Computed values

With r²SCAN+rVV10, we obtain for C₅H₅F₃N₂O₃ (P2₁/c) an electron density-of-states effective mass of 6.0 m_e, an effective density of states in the conduction band at room temperature of 3.7e+20 cm⁻³, a gap to the next-higher conduction band of 0.00 eV, an effective mass of holes of 7.2 m_e, a valence-band density-of-states effective mass of 6.9 m_e and a NV (300 K) of 4.5e+20 cm⁻³.

Calculations on the sodium indium antimonide Na₃InSb₂ (P2₁/c) with r²SCAN+rVV10 yield an electron density-of-states effective mass of 0.80 m_e, an effective density of states in the conduction band at room temperature of 1.8e+19 cm⁻³, a gap to the next-higher conduction band of 0.00 eV, an effective mass of holes of 0.44 m_e, a valence-band density-of-states effective mass of 0.69 m_e and a NV (300 K) of 1.4e+19 cm⁻³.

With DFT-r2SCAN, we obtain for Ba₃CaCuSi₆O₁₇ (Ama2) an electron density-of-states effective mass of 9.5 m_e, an effective density of states in the conduction band at room temperature of 7.4e+20 cm⁻³, an energy separation to the next conduction band of the same spin of 0.00 eV, an energy separation to the opposite-spin conduction band minimum of 2.16 eV, an effective mass of holes of 17 m_e and a valence-band density-of-states effective mass of 9.1 m_e.

Calculations on the cesium titanium telluride Cs₃TiTe₃ (C2/m) with r²SCAN+rVV10 yield an electron density-of-states effective mass of 1.1 m_e, an effective density of states in the conduction band at room temperature of 3e+19 cm⁻³, an energy separation to the next conduction band of the same spin of 0.08 eV, an effective mass of holes of 30 m_e, a valence-band density-of-states effective mass of 13 m_e and a NV (300 K) of 1.1e+21 cm⁻³.

With r²SCAN+rVV10, we obtain for (H₃O)₂UF₆ (C2/m) an electron density-of-states effective mass of 26 m_e, an effective density of states in the conduction band at room temperature of 3.4e+21 cm⁻³, an energy separation to the next conduction band of the same spin of 0.02 eV, an energy separation to the opposite-spin conduction band minimum of 0.60 eV, a valence-band density-of-states effective mass of 28 m_e and a NV (300 K) of 3.6e+21 cm⁻³.

With DFT-r2SCAN, we obtain for the strontium rhodium fluoride SrRhF₅ (C2/c) an electron density-of-states effective mass of 6.6 m_e, an effective density of states in the conduction band at room temperature of 4.3e+20 cm⁻³, a gap to the next-higher conduction band of 1.33 eV, an effective mass of holes of 7.7 m_e, a valence-band density-of-states effective mass of 12 m_e and a NV (300 K) of 9.8e+20 cm⁻³.

Calculations on NiCr(PO₄)₂ (P2₁/m) with r²SCAN+U yield an electron density-of-states effective mass of 7.0 m_e, an effective density of states in the conduction band at room temperature of 4.6e+20 cm⁻³, an energy separation to the next conduction band of the same spin of 0.00 eV, an effective mass of holes of 6.0 m_e, a valence-band density-of-states effective mass of 5.0 m_e and a NV (300 K) of 2.8e+20 cm⁻³.

Calculations on MgFe2O4 (Cmcm) with r²SCAN+U yield an electron density-of-states effective mass of 5.9 m_e, an effective density of states in the conduction band at room temperature of 3.6e+20 cm⁻³, an energy separation to the next conduction band of the same spin of 0.00 eV, an effective mass of holes of 3.1 m_e, a valence-band density-of-states effective mass of 4.1 m_e and a NV (300 K) of 2.1e+20 cm⁻³.

Calculations on the barium erbium plutonium oxide Ba₂ErPuO₆ (C2/m) with DFT-r2SCAN yield an electron density-of-states effective mass of 33 m_e, an effective density of states in the conduction band at room temperature of 4.8e+21 cm⁻³, an energy separation to the next conduction band of the same spin of 0.39 eV, an effective mass of holes of 8.2 m_e, a valence-band density-of-states effective mass of 9.2 m_e and a NV (300 K) of 7e+20 cm⁻³.

Calculations on KScSiS₄ (P2₁) with DFT-r2SCAN yield an electron density-of-states effective mass of 3.7 m_e, an effective density of states in the conduction band at room temperature of 1.8e+20 cm⁻³, a gap to the next-higher conduction band of 0.18 eV, an effective mass of holes of 2.2 m_e, a valence-band density-of-states effective mass of 3.9 m_e and a NV (300 K) of 1.9e+20 cm⁻³.

With DFT-r2SCAN, we obtain for the strontium calcium manganese sulfide SrCaMnS₃ (Pnma) an electron density-of-states effective mass of 0.81 m_e, an effective density of states in the conduction band at room temperature of 1.8e+19 cm⁻³, an energy separation to the next conduction band of the same spin of 0.06 eV, an effective mass of holes of 8.1 m_e, a valence-band density-of-states effective mass of 6.3 m_e and a NV (300 K) of 4e+20 cm⁻³.

With DFT-r2SCAN, we obtain for the gallium tin fluoride Ga₃Sn₅F₁₉ (I4cm) an electron density-of-states effective mass of 2.6 m_e, an effective density of states in the conduction band at room temperature of 1.1e+20 cm⁻³, a gap to the next-higher conduction band of 0.00 eV, an effective mass of holes of 4.8 m_e, a valence-band density-of-states effective mass of 7.1 m_e and a NV (300 K) of 4.7e+20 cm⁻³.